Computed values

Crystal, Symmetry, Case, Theory, Remark, Result
Al2As6Ga5Sb, "R3m, no. 160", "neutral Ga vacancy defect (site 5 of 5), supercell size: 42 atoms", r2SCAN+D3(BJ), doubtful, cell spin magnetic moment 0.933 μ_B; largest local magnetic moment (spin contribution) 0.222 μ_B
LiNbO3-type O3TiZn, "R3c, no. 161", "Gd substituting for Ti, substitution level 1/8", PBEsol+SOC, -, cell spin magnetic moment 6.021 μ_B; largest local magnetic moment (spin contribution) 6.660 μ_B; maximum absolute site-resolved orbital moment m_orb 0.006 μ_B
Al4Co3Ni, "P4/mmm, no. 123", "neutral Al vacancy defect (next to 8 Co), supercell size: 32 atoms", PBEsol+U, doubtful, cell spin magnetic moment 13.42 μ_B
NaBa4B3N6, Im-3m, "neutral N interstitial, 28-atom cell", DFT (r2SCAN), -, cell spin magnetic moment 1 μ_B; largest local magnetic moment (spin contribution) 0.290 μ_B
α-CdP2, -, "Mn substituting for P (site 2 of 2), substitution level 1/16", DFT-PBEsol, "doubtful: the moment doesn't fit the electron count, so bands are partly filled on this k-mesh", cell spin magnetic moment 3.333 μ_B; largest local magnetic moment (spin contribution) 2.961 μ_B
Rb2VAs2, Ibam, "Nb substituting for V, 1 in 6", DFT (r2SCAN), -, cell spin magnetic moment 6 μ_B; largest local magnetic moment (spin contribution) 1.592 μ_B
Br5Cs2FRe, "I4mm, no. 107", "neutral Cs vacancy defect, supercell size: 36 atoms", DFT-PBEsol, not the ground state, cell spin magnetic moment 11 μ_B; largest local magnetic moment (spin contribution) 1.367 μ_B
F6Fr2NaRh, "Fm-3m, no. 225", "Ca substituting for Na, substitution level 1/4", DFT (r2SCAN), -, cell spin magnetic moment 1 μ_B; largest local magnetic moment (spin contribution) 0.268 μ_B
FeO4Se, "Pmn21, no. 31", "N substituting for O (site 1 of 3), 12.5% N-doped", r2SCAN+rVV10, not the ground state, cell spin magnetic moment 9 μ_B; largest local magnetic moment (spin contribution) 3.798 μ_B
post-perovskite NaZnF3, Cmcm, "neutral H interstitial, 30-atom cell", hybrid DFT (HSE06), doubtful, cell spin magnetic moment 0.000 μ_B; largest local magnetic moment (spin contribution) 0.000 μ_B
CdCsF5K2, "Immm, no. 71", "neutral F vacancy defect (next to 1 Cd), supercell size: 36 atoms", r2SCAN+rVV10, -, cell spin magnetic moment 1 μ_B; largest local magnetic moment (spin contribution) 0.119 μ_B
CaCuW2O8, P-1, "F substituting for O (site 4 of 4), 1 in 32", DFT (r2SCAN), -, cell spin magnetic moment 3 μ_B; largest local magnetic moment (spin contribution) 0.558 μ_B
B2 IrSc, -, "neutral Sc antisite on the Ir site, supercell size: 32 atoms", vdW-DF-cx, -, cell spin magnetic moment 0.052 μ_B; largest local magnetic moment (spin contribution) 0.013 μ_B
rhombohedral KNbO3, "R3m, no. 160", "Pb substituting for Nb, substitution level 1/7", r2SCAN+rVV10, -, cell spin magnetic moment 0.998 μ_B; largest local magnetic moment (spin contribution) 0.085 μ_B
MgZnSiO4, Cm, "B substituting for Si (site 1 of 2), 1 in 4", DFT (r2SCAN), -, cell spin magnetic moment 1 μ_B; largest local magnetic moment (spin contribution) 0.340 μ_B
GeO4Zr, "C2/c, no. 15", "Ag substituting for Zr, substitution level 1/4", MS2, -, cell spin magnetic moment 1 μ_B; largest local magnetic moment (spin contribution) 0.324 μ_B
ordered VSnS1.5Se2.5, -, "neutral S vacancy defect (site 2 of 3) in a sheet, supercell size: 36 atoms", DFT (r2SCAN), -, cell spin magnetic moment 8 μ_B; largest local magnetic moment (spin contribution) 1.575 μ_B
AuCuF5, "C2/c, no. 15", "Cr substituting for Cu, substitution level 1/4", optB88-vdW, "doubtful: the run may have ended in a false, metastable or unconverged electronic or spin state", cell spin magnetic moment 3.044 μ_B; largest local magnetic moment (spin contribution) 2.501 μ_B
Sn2GeS2Se4, C2/m, "Bi substituting for Sn, 1 in 6", HSE06+D3(BJ), doubtful, cell spin magnetic moment 0.000 μ_B; largest local magnetic moment (spin contribution) 0.000 μ_B
ximengite (BiO4P), -, "Si substituting for P, substitution level 1/6", DFT-PBEsol, "doubtful: the moment doesn't fit the electron count, so bands are partly filled on this k-mesh", cell spin magnetic moment 0.777 μ_B; largest local magnetic moment (spin contribution) 0.070 μ_B
MoSe3TaTe, -, "Cr substituting for Mo (next to 3 Se and 3 Te) in a sheet, substitution level 1/6", r2SCAN+rVV10, -, cell spin magnetic moment 0.005 μ_B; largest local magnetic moment (spin contribution) 2.433 μ_B
CuScSe4Zr, "Imma, no. 74", "Ti substituting for Sc, substitution level 1/4", HSEsol, doubtful, cell spin magnetic moment 0.500 μ_B; largest local magnetic moment (spin contribution) 0.215 μ_B
Bi2Te, "P-3m1, no. 164", "Mn substituting for Bi (site 2 of 3), substitution level 1/24", r2SCAN+D3(BJ), "doubtful: the moment doesn't fit the electron count, so bands are partly filled on this k-mesh", cell spin magnetic moment 4.447 μ_B; largest local magnetic moment (spin contribution) 4.552 μ_B
NaCl-type SnTe, -, "Ti substituting for Sn, substitution level 1/16", HLE17, -, cell spin magnetic moment 2 μ_B; largest local magnetic moment (spin contribution) 1.866 μ_B